Calculated properties

crystal & symmetry & theory & result \\
\hline
Ba$_{2}$CoRuO$_{6}$ & I4/mmm, No. 139 & r2SCAN meta-GGA & calculated direct gap E$_{g}$^dir 0.53 eV \\
Co2GaS3Cl & Cm & r2SCAN meta-GGA & density ρ 3.63 g/cm3; cohesive energy (E$_{coh}$) 3.86 eV per atom \\
RuSeS & P213 & HSE06 hybrid DFT & calculated direct gap E$_{g}$^dir 1.71 eV \\
Na$_{2}$AgCu$_{3}$O$_{6}$ & C2/m, No. 12 & r2SCAN+rVV10 & V/N 11.3 A^3/atom \\